{"compound": "clean TiN (100) facet", "system": "reaction Ru(EtCp)(NC4H4) → C11H12NRu* + H* (by C-H scission, on the surface's metal atoms; Ru(EtCp)(NC4H4) = (ethylcyclopentadienyl)(pyrrolyl)ruthenium) at a full inhibitor layer of aniline (bound by aniline → C6H6N* + ½ H2; 4.5 per nm²), 1.78 nm² periodic slab, gas held at 10 Pa", "method": "transition-state theory on optB88-vdW//r2SCAN+rVV10", "remark": "not checked against measurements; from a constrained structure, not a true saddle; the inhibitors move aside, over an unknown barrier; with estimated vibrations", "log10 of the reaction probability per collision (250 °C)": -43.3}